r²SCAN+rVV10 with HSE06 band edges run on TiCoSb(110) covered by Gd3BiO3(100) (remark: 4f levels left out) finished: barrier height for holes going from Gd3BiO3 to TiCoSb = 0.964 eV, barrier height for electrons going from TiCoSb to Gd3BiO3 = 0.185 eV
r²SCAN+rVV10 with HSE06 band edges run on VTc(100)/AgSbF6(100) (remark: this method failed a lab check: a barrier's change between two metals on one substrate) finished: Schottky barrier height for electrons = 0.168 eV, Schottky barrier height for holes = 3.17 eV
r²SCAN+rVV10 run on V(100) contact to α-In2Se3 monolayer (octahedral In down) (remark: the sheet didn't stay whole) finished: ideal work of separation (unrelaxed) = 6.49 J/m², height of the monolayer above the substrate surface = 1.42 Å, work function Φ of the contact = 4.07 eV, vacuum level (VL) shift due to the added sheet = 0.192 eV
r²SCAN+rVV10 run on Fm-3m Ca(110) on Fm-3m LiBr(110), fit 3 finished: smallest cross-interface atomic separation = 3.02 Å, interface dipole (ID) = 0.342 eV
DFT (r2SCAN) run on orthorhombic Ga3ZnTi4 (Fmmm) finished: crystal density = 6.30 g/cm3, decomposition energy (negative if stable) = 12 meV atom⁻¹, E_coh = 4.06 eV atom⁻¹, density of states at the Fermi energy = 0.67 per eV per atom
r²SCAN+rVV10 run on Pt3Si(11-1) deposited on GaAsO4(0001) finished: smallest cross-interface atomic separation = 1.71 Å, interface dipole (ID) = -0.150 eV
r²SCAN+rVV10 with HSE06 band edges run on Nb(100)/SnO(001) (remark: this method failed a lab check: a barrier's change between two metals on one substrate) finished: Schottky barrier height for electrons = -0.148 eV, Schottky barrier height for holes = 0.390 eV
r²SCAN+rVV10 run on CdO(100) deposited on monoclinic BiVO4(010) finished: work of separation W_sep = 0.867 J/m², smallest cross-interface atomic separation = 2.11 Å, interface dipole (ID) = -1.26 eV
HSE06 + SOC run on InAs0.6875Sb0.3125/In0.0625Al0.9375Sb on In0.0625Al0.9375Sb(001) (remark: a layer has next to no gap) finished: barrier height for electrons going from InAs0.6875Sb0.3125 to In0.0625Al0.9375Sb = 1.40 eV, barrier height for holes going from InAs0.6875Sb0.3125 to In0.0625Al0.9375Sb = 0.112 eV, calculated energy gap of In0.0625Al0.9375Sb = 1.52 eV
DFT (r2SCAN) run on triclinic SnHf3O8 (P-1) finished: volume per atom = 11.6 Å^3/atom
r²SCAN+rVV10 run on Ag(001) on TiO2(110) (brookite structure) (remark: this method failed a lab check: a work of adhesion's change between two substrates) finished: work of separation W_sep = 0.740 J/m², effective work of adhesion min(W_sep, 2γ_metal) = 0.739 J/m², angle of contact = 115 degrees
DFT (r2SCAN) run on Ti on AlSb(110) finished: interface energy E_int = 0.0741 J/m²
HSE06 + SOC run on In0.75Ga0.25As0.4375P0.5625/Al0.4375In0.5625P heterojunction grown on InP(001) finished: barrier height for electrons going from In0.75Ga0.25As0.4375P0.5625 to Al0.4375In0.5625P = 0.541 eV, barrier height for holes going from In0.75Ga0.25As0.4375P0.5625 to Al0.4375In0.5625P = 0.299 eV, calculated energy gap of In0.75Ga0.25As0.4375P0.5625 = 0.999 eV, calculated energy gap of Al0.4375In0.5625P = 1.84 eV
DFT (r2SCAN) run on Al3Ti on amorphous HfO2 (remark: a learned potential made the glass) finished: work function of the separated electrode = 4.07 eV, work of separation W_sep without relaxation = 2.19 J/m²
r²SCAN+rVV10 with HSE06 band edges run on BaSnO3(110) covered by Al2TiO5(010) finished: barrier height for holes going from Al2TiO5 to BaSnO3 = 0.124 eV, barrier height for electrons going from BaSnO3 to Al2TiO5 = 2.26 eV
r²SCAN+rVV10 with HSE06 band edges run on Cmc21 Sr2Nb2O7(010) on Fm-3m RbH(100) finished: barrier height for holes going from Sr2Nb2O7 to RbH = -2.78 eV, barrier height for electrons going from RbH to Sr2Nb2O7 = -2.63 eV